Calculated properties

| compound | symmetry | case | method | lowest Γ-point phonon frequency excluding acoustic modes (imaginary reported as negative) [cm-1] |
|---|---|---|---|---|
| SnGe3 | P-3m1 | +1.6% biaxial strain in the (0001) plane, other dimensions held | DFT-PBEsol | 36.98 |
| AgNiCu2 | R-3m | - | MACE-MPA-0 (machine-learned potential) | 62.14 |
| InNa2O4Sc | P-3m1 | - | DFT-PBEsol | -121.0 |
| ordered In0.5Al0.5Bi | F-43m | - | MACE-MPA-0+D3(BJ) (machine-learned potential) | 21.68 |
| MgSe2Sn | R-3m | - | PET-OMat-S (machine-learned potential) | 56.67 |
| wurtzite MgO | P63mc | +3% biaxial strain in the (11-20) plane, other dimensions held | vdW-DF | 190.2 |
| BAlP2 | P-4m2 | +4.5% shear strain between [110] and [001] | PET-OMat-S (machine-learned potential) | 191.8 |
| ordered Zr0.25Ti0.75S2 | C222 | - | SevenNet-l3i5 (machine-learned potential) | -93.16 |